GGA-PBEsol gives tetragonal SnIrO4 (space group I4_1md, No. 109) a modulus of rigidity (Hill average) of 84.80 GPa, an isotropic Young's modulus in the Voigt–Reuss–Hill (VRH) scheme of 227.1 GPa, a C11 of 441.2 GPa, a C12 of 48.68 GPa, a C13 of 174.2 GPa and a C33 of 477.9 GPa. GGA-PBE predicts that rock-salt InN (space group Fm-3m, No. 225) has a modulus of rigidity (Hill average) of 94.87 GPa, an isotropic Young's modulus in the Voigt–Reuss–Hill (VRH) scheme of 237.4 GPa, a C11 of 250.2 GPa, a C12 of 113.5 GPa, a C44 of 118.2 GPa and a Poisson's ratio ν_H in the Hill approximation of 0.251. GGA-PBE gives cubic K3NaH4 (space group Pm-3m, No. 221) a modulus of rigidity (Hill average) of 12.00 GPa, an isotropic Young's modulus in the Voigt–Reuss–Hill (VRH) scheme of 28.74 GPa, a Poisson's ratio ν_H in the Hill approximation of 0.197, an isotropic aggregate V_P of 4.700 km/s, a v_t (polycrystal) of 2.887 km/s and a Θ_D (elastic) of 344.9 K. rigid-ion Morse (force field) predicts that orthorhombic Li8SiGeO8 (space group Amm2, No. 38) has a modulus of rigidity (Hill average) of 42.57 GPa, an isotropic Young's modulus in the Voigt–Reuss–Hill (VRH) scheme of 113.6 GPa, a highest Γ-point phonon frequency of the simulation cell of 896.3 cm^-1, a formation energy referenced to the Cmcm phases of Li4GeO4 and Li4SiO4 of 1.787 meV/atom, a Poisson's ratio ν_H in the Hill approximation of 0.335 and an isotropic aggregate V_P of 7.890 km/s. PET-OMat-S (machine-learned potential) gives cubic AlGa3Sb4 (space group P-43m, No. 215) a modulus of rigidity (Hill average) of 30.09 GPa, an isotropic Young's modulus in the Voigt–Reuss–Hill (VRH) scheme of 74.45 GPa, a formation energy referenced to the F-43m phases of GaSb and AlSb of 1.220 meV/atom, a Poisson's ratio ν_H in the Hill approximation of 0.237, an estimated Vickers hardness (empirical correlation) of 4.544 GPa and an isotropic aggregate V_P of 4.183 km/s. PET-OMat-S (machine-learned potential) predicts that Pt2GeSi (space group P21/m) has a modulus of rigidity (Hill average) of 50.21 GPa and an isotropic Young's modulus in the Voigt–Reuss–Hill (VRH) scheme of 135.9 GPa. PET-OMat-S (machine-learned potential) gives LuCoMnSi2 (space group I-4m2) a modulus of rigidity (Hill average) of 65.62 GPa, an isotropic Young's modulus in the Voigt–Reuss–Hill (VRH) scheme of 168.5 GPa, a C11 of 210.5 GPa, a C12 of 95.03 GPa, a C13 of 99.43 GPa and a C33 of 165.9 GPa. PET-MAD-S 1.6 (machine-learned potential) gives BaSr2Sc2S6 (space group I4mm) a modulus of rigidity (Hill average) of 23.06 GPa, an isotropic Young's modulus in the Voigt–Reuss–Hill (VRH) scheme of 60.42 GPa and a highest Γ-point phonon frequency of the simulation cell of 427.9 cm^-1. MACE-MPA-0 (machine-learned potential) gives orthorhombic TaReS2Te2 (space group Imm2, No. 44) a modulus of rigidity (Hill average) of 24.29 GPa, an isotropic Young's modulus in the Voigt–Reuss–Hill (VRH) scheme of 64.81 GPa, a Poisson's ratio ν_H in the Hill approximation of 0.334, an isotropic aggregate V_P of 3.454 km/s, a v_t (polycrystal) of 1.725 km/s and a Θ_D (elastic) of 201.8 K. MACE-MPA-0+D3(BJ) (machine-learned potential) predicts that Li4SrN2 (space group I41/amd) has a modulus of rigidity (Hill average) of 27.11 GPa, an isotropic Young's modulus in the Voigt–Reuss–Hill (VRH) scheme of 70.79 GPa, a C11 of 135.9 GPa, a C12 of 13.85 GPa, a C13 of 29.76 GPa and a C33 of 128.4 GPa. GGA-PBEsol predicts that cubic Pb4SeS3 (space group Pm-3m, No. 221) has a modulus of rigidity (Hill average) of 30.88 GPa, an isotropic Young's modulus in the Voigt–Reuss–Hill (VRH) scheme of 78.02 GPa, a formation energy referenced to the Fm-3m phases of PbSe and PbS of 10.16 meV/atom, a Poisson's ratio ν_H in the Hill approximation of 0.263, an isotropic aggregate V_P of 3.572 km/s and a v_t (polycrystal) of 2.025 km/s. GFN1-xTB (tight binding) predicts that zinc-blende SiGe (space group F-43m) has a modulus of rigidity (Hill average) of 39.29 GPa, an isotropic Young's modulus in the Voigt–Reuss–Hill (VRH) scheme of 100.6 GPa, a ΔH_mix from the Fd-3m end members Si and Ge of -50.24 meV/atom, a Poisson's ratio ν_H in the Hill approximation of 0.281, an isotropic aggregate V_P of 5.970 km/s and a v_t (polycrystal) of 3.297 km/s. GGA-PBEsol gives orthorhombic HfSnO4 (space group Pmn2_1, No. 31) a modulus of rigidity (Hill average) of 95.73 GPa, an isotropic Young's modulus in the Voigt–Reuss–Hill (VRH) scheme of 248.7 GPa, a Poisson's ratio ν_H in the Hill approximation of 0.299, an isotropic aggregate V_P of 6.416 km/s, a v_t (polycrystal) of 3.438 km/s and a Θ_D (elastic) of 494.6 K. GGA-PBEsol gives SnGe3S6Se2 (space group P1) a modulus of rigidity (Hill average) of 11.20 GPa, an isotropic Young's modulus in the Voigt–Reuss–Hill (VRH) scheme of 27.89 GPa, a highest Γ-point phonon frequency of the simulation cell of 391.3 cm^-1, a formation energy referenced to the C2 phases of Sn2S3Se and Ge2S3Se of -0.299 meV/atom, a Poisson's ratio ν_H in the Hill approximation of 0.246 and an isotropic aggregate V_P of 2.982 km/s. SevenNet-0 (machine-learned potential) predicts that tetragonal YGe2TaO8 (space group I-4, No. 82) has a modulus of rigidity (Hill average) of 69.69 GPa, an isotropic Young's modulus in the Voigt–Reuss–Hill (VRH) scheme of 186.7 GPa, a C11 of 344.0 GPa, a C12 of 161.2 GPa, a C13 of 130.3 GPa and a C33 of 247.5 GPa. PET-OMat-S (machine-learned potential) predicts that orthorhombic SnC3Si8 (space group C222, No. 21) has a modulus of rigidity (Hill average) of 68.53 GPa, an isotropic Young's modulus in the Voigt–Reuss–Hill (VRH) scheme of 171.9 GPa, a highest Γ-point phonon frequency of the simulation cell of 691.5 cm^-1 and a formation energy referenced to the I41/amd phases of SnSi2 and CSi2 of 145.5 meV/atom. PET-OMAD-S+D3(BJ) (machine-learned potential) gives rhombohedral BiSbSe3 (space group R3m, No. 160) a modulus of rigidity (Hill average) of 24.90 GPa, an isotropic Young's modulus in the Voigt–Reuss–Hill (VRH) scheme of 63.95 GPa, a C11 of 81.53 GPa, a C12 of 27.27 GPa, a C13 of 39.25 GPa and a C33 of 69.58 GPa. MACE-MPA-0 (machine-learned potential) predicts that orthorhombic BaSrTiSnO6 (space group Pmmm, No. 47) has a modulus of rigidity (Hill average) of 88.21 GPa, an isotropic Young's modulus in the Voigt–Reuss–Hill (VRH) scheme of 220.9 GPa and a highest Γ-point phonon frequency of the simulation cell of 705.4 cm^-1. EAM (force field) gives MgAl4 (space group P-1) (remark: doubtful) a modulus of rigidity (Hill average) of 26.34 GPa, an isotropic Young's modulus in the Voigt–Reuss–Hill (VRH) scheme of 70.53 GPa, a Poisson's ratio ν_H in the Hill approximation of 0.339, an isotropic aggregate V_P of 6.550 km/s, a v_t (polycrystal) of 3.233 km/s and a Θ_D (elastic) of 416.8 K. MACE-MPA-0 (machine-learned potential) predicts that orthorhombic MgHf2O5 (space group Cmcm, No. 63) has a modulus of rigidity (Hill average) of 63.00 GPa, an isotropic Young's modulus in the Voigt–Reuss–Hill (VRH) scheme of 163.3 GPa, a Poisson's ratio ν_H in the Hill approximation of 0.296, an isotropic aggregate V_P of 5.549 km/s, a v_t (polycrystal) of 2.988 km/s and a Θ_D (elastic) of 416.4 K. PET-OMat-S+D3(BJ) (machine-learned potential) predicts that orthorhombic BaSbBr (space group Fdd2, No. 43) has a modulus of rigidity (Hill average) of 9.65 GPa, an isotropic Young's modulus in the Voigt–Reuss–Hill (VRH) scheme of 25.76 GPa, a Poisson's ratio ν_H in the Hill approximation of 0.335, an isotropic aggregate V_P of 2.813 km/s, a v_t (polycrystal) of 1.401 km/s and a Θ_D (elastic) of 139.0 K. SevenNet-l3i5+D3(BJ) (machine-learned potential) gives monoclinic In6Te3Se2S (space group Cm, No. 8) a modulus of rigidity (Hill average) of 10.66 GPa, an isotropic Young's modulus in the Voigt–Reuss–Hill (VRH) scheme of 27.44 GPa, a highest Γ-point phonon frequency of the simulation cell of 224.2 cm^-1, a formation energy referenced to the Cm phases of In6Se5S and In6Te5S of 14.20 meV/atom and a Poisson's ratio ν_H in the Hill approximation of 0.286. Stillinger-Weber (force field) gives Hg2ZnTe3 (space group Cc) a modulus of rigidity (Hill average) of 16.07 GPa, an isotropic Young's modulus in the Voigt–Reuss–Hill (VRH) scheme of 43.13 GPa, a highest Γ-point phonon frequency of the simulation cell of 259.5 cm^-1, a Poisson's ratio ν_H in the Hill approximation of 0.342, an isotropic aggregate V_P of 3.011 km/s and a v_t (polycrystal) of 1.475 km/s. PET-OMAD-S+D3(BJ) (machine-learned potential) predicts that rhombohedral Sc2In3Al2N7 (space group R3m, No. 160) has a modulus of rigidity (Hill average) of 124.5 GPa, an isotropic Young's modulus in the Voigt–Reuss–Hill (VRH) scheme of 312.9 GPa, a C11 of 392.2 GPa, a C12 of 139.3 GPa, a C13 of 108.9 GPa and a C33 of 429.6 GPa. SevenNet-0 (machine-learned potential) gives triclinic Cs3P2Br4Cl5 (space group P1, No. 1) a modulus of rigidity (Hill average) of 2.41 GPa, an isotropic Young's modulus in the Voigt–Reuss–Hill (VRH) scheme of 6.30 GPa, a highest Γ-point phonon frequency of the simulation cell of 418.8 cm^-1, a formation energy referenced to the P-3m1 phases of Cs3P2Cl9 and Cs3P2Br9 of -13.86 meV/atom, a Poisson's ratio ν_H in the Hill approximation of 0.306 and an isotropic aggregate V_P of 1.673 km/s. MACE-MPA-0 (machine-learned potential) gives monoclinic MgBe3O4 (space group Cm, No. 8) a modulus of rigidity (Hill average) of 82.84 GPa, an isotropic Young's modulus in the Voigt–Reuss–Hill (VRH) scheme of 214.1 GPa, a highest Γ-point phonon frequency of the simulation cell of 829.0 cm^-1, a formation energy referenced to the P63mc phases of BeO and MgO of 132.8 meV/atom, a Poisson's ratio ν_H in the Hill approximation of 0.292 and an isotropic aggregate V_P of 9.924 km/s. PET-OMAD-S (machine-learned potential) gives rock-salt ZrN (space group Fm-3m) a modulus of rigidity (Hill average) of 134.1 GPa, an isotropic Young's modulus in the Voigt–Reuss–Hill (VRH) scheme of 339.1 GPa, a C11 of 530.4 GPa, a C12 of 94.75 GPa and a C44 of 95.85 GPa. Experiment gives ZrN (Fm-3m) a shear modulus of 160 GPa, a Young's modulus of 510 GPa (fcc), a C11 of 471 GPa (rock salt), a C12 of 88 GPa (rock salt) and a C44 of 138 GPa (rock salt). MACE-MPA-0 (machine-learned potential) gives CsPbBrCl2 (space group P4/mmm) a modulus of rigidity (Hill average) of 9.07 GPa, an isotropic Young's modulus in the Voigt–Reuss–Hill (VRH) scheme of 23.78 GPa, a highest Γ-point phonon frequency of the simulation cell of 101.2 cm^-1, a Poisson's ratio ν_H in the Hill approximation of 0.311, an isotropic aggregate V_P of 2.844 km/s and a v_t (polycrystal) of 1.489 km/s. SevenNet-l3i5 (machine-learned potential) predicts that tetragonal Li4MnVCo2P4 (space group I-42m, No. 121) has a modulus of rigidity (Hill average) of 40.77 GPa, an isotropic Young's modulus in the Voigt–Reuss–Hill (VRH) scheme of 103.3 GPa, a highest Γ-point phonon frequency of the simulation cell of 402.1 cm^-1, a formation energy referenced to the P-4m2 phases of Li2MnCoP2 and Li2VCoP2 of -2.173 meV/atom, a Poisson's ratio ν_H in the Hill approximation of 0.267 and an isotropic aggregate V_P of 5.836 km/s. MACE-MPA-0 (machine-learned potential) gives orthorhombic FeWCoNi (space group Cmme, No. 67) a modulus of rigidity (Hill average) of 134.7 GPa, an isotropic Young's modulus in the Voigt–Reuss–Hill (VRH) scheme of 341.5 GPa, a highest Γ-point phonon frequency of the simulation cell of 275.1 cm^-1 and a formation energy referenced to the Pmmm phases of W2CoNi and Fe2CoNi of -45.80 meV/atom. PET-MAD-S 1.6 (machine-learned potential) predicts that monoclinic Ga5N4As (space group Cm, No. 8) has a modulus of rigidity (Hill average) of 85.72 GPa, an isotropic Young's modulus in the Voigt–Reuss–Hill (VRH) scheme of 215.8 GPa, a highest Γ-point phonon frequency of the simulation cell of 657.9 cm^-1, a Poisson's ratio ν_H in the Hill approximation of 0.259, an estimated Vickers hardness (empirical correlation) of 12.94 GPa and an isotropic aggregate V_P of 6.583 km/s. MACE-MPA-0 (machine-learned potential) gives triclinic Y2TaNbO8 (space group P1, No. 1) a modulus of rigidity (Hill average) of 70.84 GPa, an isotropic Young's modulus in the Voigt–Reuss–Hill (VRH) scheme of 182.8 GPa, a highest Γ-point phonon frequency of the simulation cell of 742.9 cm^-1, a formation energy referenced to the P21 phases of YNbO4 and YTaO4 of -0.132 meV/atom, a Poisson's ratio ν_H in the Hill approximation of 0.290 and an isotropic aggregate V_P of 6.085 km/s.